First-principles data

NaBa₄Al₂B₈O₁₈Cl₃ (P4₂nm, no. 102)
functional: r2SCAN meta-GGA
shear elastic modulus: 37.3 GPa
modulus of elasticity: 93.3 GPa
Poisson's ratio: 0.25
volumetric mass density: 3.66 g cm⁻³
hydrostatic bulk modulus: 62.1 GPa
universal anisotropy: 0.89

DyPdIn (P6̄2m, no. 189)
functional: r2SCAN meta-GGA
shear elastic modulus: 30.3 GPa
modulus of elasticity: 82.3 GPa
Poisson's ratio: 0.36
volumetric mass density: 9.85 g cm⁻³
hydrostatic bulk modulus: 96.4 GPa
universal anisotropy: 0.71

CH₅B₉Br₅Cs (P4/nmm, no. 129)
functional: r2SCAN+rVV10
shear elastic modulus: 5.8 GPa
modulus of elasticity: 15.0 GPa
Poisson's ratio: 0.30
volumetric mass density: 2.95 g cm⁻³
hydrostatic bulk modulus: 12.2 GPa
universal anisotropy: 1.2

ZrNi4As2 (P42/mnm)
functional: r2SCAN meta-GGA
shear elastic modulus: 71.7 GPa
modulus of elasticity: 191 GPa
Poisson's ratio: 0.33
volumetric mass density: 8.58 g cm⁻³
hydrostatic bulk modulus: 187 GPa
universal anisotropy: 0.11

C₁₁H₁₇NO₉Zn (P1, no. 1)
functional: r2SCAN+rVV10
shear elastic modulus: 6.7 GPa
modulus of elasticity: 18.2 GPa
Poisson's ratio: 0.35
volumetric mass density: 1.74 g cm⁻³
hydrostatic bulk modulus: 18.9 GPa
universal anisotropy: 3.3

Sc2MgIr4Ga (P4/mmm)
functional: r2SCAN meta-GGA
shear elastic modulus: 88.9 GPa
modulus of elasticity: 231 GPa
Poisson's ratio: 0.30
volumetric mass density: 12.9 g cm⁻³
hydrostatic bulk modulus: 189 GPa
universal anisotropy: 0.07

SrNiIn₄ (Cmcm, no. 63)
functional: r2SCAN meta-GGA
shear elastic modulus: 31.4 GPa
modulus of elasticity: 79.4 GPa
Poisson's ratio: 0.26
volumetric mass density: 7.14 g cm⁻³
hydrostatic bulk modulus: 56.1 GPa
universal anisotropy: 0.32

HfZnGa (P63/mmc)
functional: r2SCAN meta-GGA
shear elastic modulus: 87.0 GPa
modulus of elasticity: 213 GPa
Poisson's ratio: 0.22
volumetric mass density: 10.5 g cm⁻³
hydrostatic bulk modulus: 128 GPa
universal anisotropy: 0.25